| Compound | Case | Functional | Remark | Piezoelectric constant e33 [C/m²] | Piezoelectric constant e31 [C/m²] | Piezoelectric constant e15 [C/m²] | Piezoelectric constant e31,f of a clamped film [C/m²] |
|---|---|---|---|---|---|---|---|
| wurtzite GaN with Zn on 8.33% of the cation sites and Zr on 8.33% of the cation sites | (0001) film at +2% biaxial strain, one quasi-random Ga40Zn4Zr4N48 cell, single domain | DFT (PBEsol) | not checked against measurements | 1.50 | -0.31 | -0.18 | -0.81 |